We ran LC-ωPBE-D3(BJ)/SMD//B3LYP-D4 on NH3-promoted hydrolysis of the Si-O linkage of Si(OH)3-OH in water (associative pathway, 3 additional explicit waters, etchant concentration 1 mol/L) (remark: this method missed its lab check) and found that its effective activation Gibbs energy at 25 °C (maximum rise above the lowest preceding minimum, reactants included) is 65.3 kJ mol⁻¹ and its common logarithm of the transition-state theory (TST) rate per bond per second in 1 molar etchant at 25 °C is 1.4. We ran HSE06 on r2SCAN geometries on a 3C-SiC crystal (F-43m) with 1.5×10²¹ zinc atoms per cubic centimeter incorporated on 3.12% of its carbon sites (periodic charge-neutral doping, pristine r2SCAN lattice constants, SOC not included) (remark: not checked against measurements; the valence band edge is ill-defined) and found that its theoretical mean energy of the minority-spin Zn p level in the gap above the valence band edge is 1.86 eV, its theoretical lower band edge of the minority-spin Zn p defect band within the gap, above EV is 1.86 eV, its theoretical E_top of the minority-spin Zn p gap level − E_VBM is 1.86 eV, its electron filling of the spin-minority Zn p-derived gap level is 100 % and its Zn-projected weight of the minority-spin Zn p level within the bandgap is 27 %. When a Si atom (bonded to 3 O at 1.61 to 1.66 Å and 1 Si at 2.35 Å; 1.3 Å from the defect's centre; 2.0 Å into the amorphous SiO2 from the interface) at an O vacancy (charge 0; 1.8 Å into the amorphous SiO2 from the interface) in a stack of monolayer MoS2 capped with amorphous SiO2 is calculated with HSE06 ΔSCF on HSE06+D3(BJ) geometries (remark: atoms' shifts narrowly missed their lab check; one small model of the interface; the frozen core made Si's shifts 12% too large in test molecules), the Si 2p binding energy shift with respect to the same atom without the defect is -0.81 eV. We ran HSE06 on a manganese–germanium defect pair (MnGa–GeGa) in GaN (gallium nitride) (charge 0, spin 5/2, about C1 symmetry, nucleus: Ge with 4 N at 1.83 to 1.89 Å, part of the defect, 3.21 Å from the atom with the most spin) and found that its CQ(⁷³Ge) is 17.1 MHz, its nuclear quadrupole coupling asymmetry η is 0.28, its N↑ − N↓ in the atom's Voronoi cell is 0.011 electrons, its integrated s spin density inside the atomic PAW sphere is 0.002 electrons, its PAW-sphere p spin population of the atom is 0.003 electrons and its d-orbital spin population in the atom's PAW sphere is 0.002 electrons. When the gas-phase dissociative electron attachment e⁻ + WCl5(NEt2) → WCl4(NEt2) + Cl⁻ is calculated with r2SCAN-D4//ωB97X-D3(BJ) (remark: not checked against measurements), the Eth (thermochemical, 0 K) is -1.06 eV. When S diffusion along the coincidence interface of Cu(111) with two sheets of 2H-MoS2 (matched at 19:12 surface cells, rotated by 6.6°, MoS2 strained by -0.2% and -0.2%) is calculated with rev-vdW-DF2 (remark: the same calculation in r2SCAN missed its lab check; an idealized interface), the ΔE_seg (reference: most stable solute site in bulk Cu, negative = segregation favored) is -0.87 eV. When an O atom (in C5HF6O2; bonded to C, and to Zn of the surface; one of 2 alike) of reacted hexafluoroacetylacetone (enol) (split into C5HF6O2 (on Zn) and H (on O)) on bare wurtzite ZnO(10-10) (coverage 0.75 per nm²) is calculated with r2SCAN on r2SCAN+rVV10 geometries (remark: other products may be lower), the Bader atomic charge q(O) in the electronic ground state is -1.19 e, the Bader charge on core-ionised O, counting the hole's positive charge is -0.72 e, the extra electrons in the adsorbate's Bader volumes with the core hole relative to the ground state (overestimate of charge transfer) is 0.22 and the CLS_max − CLS_min for O 1s over like atoms (initial state) is 0.05 eV. When the H_Ir defect 0.8 Å beneath the Si-terminated (011) surface of IrSi (b < a < c, H relaxed to the side of the vacancy, includes forming the vacancy) is calculated with r2SCAN+rVV10 on rescaled rev-vdW-DF2 geometries (remark: the same calculation in rev-vdW-DF2 missed its lab check on pure metals; metastable, as the impurity lies lower away from the site), the substitutional energy of H in place of Ir (H from ½ H2 gas, Ir to bulk Ir) is 1.24 eV and the segregation energy relative to the equivalent site 3.5 Å below the surface (negative if this site is favored) is -0.39 eV.